DFT-r2SCAN predicts that tetragonal barium lead tin oxide (Ba$_2$PbSnO$_6$) in P4/mmm, tetragonal (remark: doubtful) has an average DOS within approximately ±0.2 eV of the Fermi level of 0.023 states/eV per atom.